First-principles data

[r2SCAN] CaPtGa4 in Cmcm: incompressibility = 81 GPa
[r²SCAN+rVV10] P-6m2 WN(0001) on I-42m Zr3GeO8(101) (remark: this method failed a lab check: work of separation): work of interfacial separation = 2.53 J/m²
[r2SCAN] Y3Si5 on Si(001): interfacial energy per unit area (γ_int) = 1.09 J/m²
[r2SCAN] ScZr2In in I4/mmm: maximum local magnetic moment = 0.26 μ_B, magnetization = 0.00 T, abs((N_↑ − N_↓)/(N_↑ + N_↓)) at E_F = 0.00 %, energy change from FM to the most stable non-FM ordering = -14 meV per magnetic atom
[r²SCAN+rVV10] Ag(111) on ZrO2(100) (polar orthorhombic hafnia type): vertical distance across the interface = 2.19 Å
[r²SCAN+rVV10] Pnma PtSi(101) on C2/c CaGa4O7(110): minimum interfacial distance = 1.66 Å, interface dipole = 0.942 eV
[r²SCAN+rVV10] Imma NiFe2O4(100) [spinel (110)] on P42/mnm SnO2(100): work of interfacial separation = 1.86 J/m², minimum interfacial distance = 1.88 Å, interface dipole = -0.444 eV
[HSE06 + SOC] GaP0.75Sb0.25/Al0.9375Ga0.0625As heterostructure grown on AlAs0.625P0.375(001): CBM of the second layer relative to the first layer = -0.277 eV, VBM of the first layer relative to the second layer = 0.576 eV, theoretical energy gap of the first layer = 1.57 eV, theoretical energy gap of the second layer = 1.87 eV
[r²SCAN+rVV10 with HSE06 band edges] tetragonal PdSe(001) on a hexagonal MoSe2(0001) substrate: VBM of the film relative to the substrate = 0.0668 eV, CBM of the film relative to the substrate = -0.426 eV
[r²SCAN+rVV10 with HSE06 band edges] Ir(111) on X1 oxyorthosilicate-structured La2SiO5(100): n-SBH = 3.54 eV
[HSE06 + SOC] Si0.125Ge0.84375Sn0.03125/Si0.59375Ge0.40625 heterostructure grown on Si(001): CBM of the second layer relative to the first layer = -0.169 eV, VBM of the first layer relative to the second layer = 0.565 eV, theoretical energy gap of the first layer = 0.435 eV, theoretical energy gap of the second layer = 0.831 eV
[r²SCAN+rVV10 with HSE06 band edges] tetragonal ZrO2(100) contacted by cubic PtAl(100), fit 2 (remark: this method failed a lab check: a barrier's change between two metals on one substrate): n-SBH = 1.74 eV, p-SBH = 3.95 eV
[r²SCAN+rVV10] film of cubic GaAs(110) on orthorhombic SiB3(110): work of interfacial separation = 1.86 J/m², minimum interfacial distance = 2.01 Å, interface dipole = 0.537 eV
[r²SCAN+rVV10] Ca3PI3 in I4132: incompressibility = 28 GPa
[r²SCAN+rVV10] film of orthorhombic W2C(010) on trigonal CaSb2O6(11-20), fit 2: minimum interfacial distance = 1.82 Å, interface dipole = 0.0151 eV
[r²SCAN+rVV10] Fe(110) on TiO2-terminated cubic perovskite-structured BaTiO3(001) (remark: this method failed a lab check: a work of adhesion's change between two substrates): work of separation (WoS) = 2.14 J/m², work of adhesion (lesser of the work of separation and twice the metal surface energy) = 2.14 J/m², θ_c = 104 degrees
[r²SCAN+rVV10 with HSE06 band edges] monolayer MoTeS stacked on monolayer ZrNCl: CBM of the top layer relative to the bottom layer = -0.228 eV
[r²SCAN+rVV10] film of cubic AlSb(110) on monoclinic HfSe3(001): work of interfacial separation = 0.307 J/m², minimum interfacial distance = 2.36 Å, interface dipole = -0.294 eV
[r²SCAN+rVV10 with HSE06 band edges] orthorhombic Na2S5(110) on a cubic InSb(110) substrate: VBM of the film relative to the substrate = -1.65 eV, CBM of the film relative to the substrate = 1.04 eV
[r2SCAN] PaAu3 in Fm-3m, (211) surface plane: E_surf = 1.19 J/m²
[r²SCAN+rVV10 with HSE06 band edges] tetragonal BaTiO3(100) on a cubic CaS(100) substrate: VBM of the film relative to the substrate = -1.70 eV, CBM of the film relative to the substrate = -1.82 eV
[r²SCAN+rVV10 with HSE06 band edges] P63/mmc Zr2InN(0001) on I-42m Cu2HgGeS4(001) (remark: this method failed a lab check: a barrier's change between two metals on one substrate): n-SBH = 0.571 eV, p-SBH = 0.512 eV
[r²SCAN+rVV10] Pnma SrY2O4(100) on P-3m1 Li2CeN2(0001): work of interfacial separation = 1.39 J/m², minimum interfacial distance = 1.80 Å, interface dipole = -0.424 eV
[r²SCAN with hybrid band edges] GaN–La0.9Si0.1O1.55 interface (remark: a learned potential made the glass; this method failed a lab check: barrier for electrons): CBM of the insulator relative to the semiconductor = 2.07 eV
[r2SCAN] Pd on ZnS(110): interfacial energy per unit area (γ_int) = 0.736 J/m²
[r²SCAN+rVV10 with HSE06 band edges] cubic CoAl2O4(100) on a cubic LiF(100) substrate: VBM of the film relative to the substrate = 2.03 eV, CBM of the film relative to the substrate = -4.73 eV
[r²SCAN+rVV10 with HSE06 band edges] rhombohedral Ba3P2O8(0001) contacted by cubic Ag(111) (remark: this method failed a lab check: a barrier's change between two metals on one substrate): n-SBH = 4.67 eV, p-SBH = 2.39 eV
[r²SCAN+rVV10] film of TiO2(100) [P42/mnm] on tetragonal Ba2ZrO4(001): work of interfacial separation = 0.428 J/m², minimum interfacial distance = 2.95 Å, interface dipole = 1.36 eV
[r²SCAN+rVV10] film of cubic Pt(111) on hexagonal LaGa2(0001): work of interfacial separation = 4.19 J/m², minimum interfacial distance = 2.67 Å, ΔΦ (film relative to the substrate) = 2.40 eV
[r²SCAN+rVV10] film of trigonal ZrS2(0001) on tetragonal CaO2(001): work of interfacial separation = 0.351 J/m², minimum interfacial distance = 3.07 Å, interface dipole = 0.0771 eV
[r²SCAN+rVV10] In4BiAs3 in P-43m: incompressibility = 53 GPa
[r²SCAN+rVV10 with HSE06 band edges] tetragonal BaMoO4(001) on a tetragonal ZrO2(001) substrate: VBM of the film relative to the substrate = -0.303 eV, CBM of the film relative to the substrate = -0.470 eV